* gas-phase abstraction Cu(P(CH3)3)(acac) + NH2 → Cu(P(CH2)(CH3)2)(acac) + NH3, acac: acetylacetonate: ωB97X-D3(BJ) entropy of the doublet transition state relative to the separated reactants at 298 K and 1 bar -172.5 J/(mol K), ZPE correction to the doublet barrier height measured from the isolated reactants 4.6 kJ mol⁻¹
* hydroxylated m-ZrO₂(001) with 7.5 bridging OH/nm², band of the Hf-Cl stretch of Cl bonded to Hf (2 modes per cell) at the reacting site after the step O-H* + HfCl4 → O-HfCl3* + HCl, in-plane cell area of 1.1 nm²: rev-vdW-DF2 (remark: such values missed their lab check in r2SCAN+rVV10; the product may have lower forms; less sure, as it couples to atoms that were held) ω_harm (intensity-weighted mean) 316 cm^-1